compound  case  functional  remark  lowest formation energy plus long-range migration barrier (charge +1) [eV]
hydrogen interstitial defect in a-In-Zn-O, In/Zn = 2/1  168-atom sample no. 7, Fermi level at the conduction band minimum, against ½H2  HSE06  a learned potential made the glass; the activation energy is too high, to judge by measurements  -0.14
H_i in a-SnO₂  156-atom sample no. 4, Fermi level at the conduction band minimum, against ½H2  HISS  a learned potential made the glass; the activation energy is too high, to judge by measurements on In-Ga-Zn oxides  -0.55
interstitial H in amorphous In-Sn-Zn oxide (In:Sn:Zn = 4:1:1)  150-atom sample no. 2, Fermi level at the conduction band minimum, against ½H2  r²SCAN  a learned potential made the glass; the activation energy is too high, to judge by measurements on In-Ga-Zn oxides  -0.52
H at an interstitial site in amorphous In-Ga-Zn oxide (In:Ga:Zn = 2:1:1 at. ratio)  mean over samples, Fermi level at the conduction band minimum, against ½H2  HSE06  a learned potential made the glass; the activation energy is too high, to judge by measurements  0.08